With PBEsol on HSE06 geometries, we obtain for the F_{i}–Vac_{Si} center in diamond cubic Si (Fd-3m, cubic) (charge -1, spin 1, about C3v symmetry, nucleus: Si with 4 Si at 2.36 to 2.37 Å, 3.91 Å from the atom with the most spin, mean of 6 alike) (remark: the isotropic part lacks core polarization) an isotropic ²⁹Si hyperfine coupling a of -9.05 MHz and an axial ²⁹Si hyperfine coupling b (A∥ = a + 2b) of -1.26 MHz.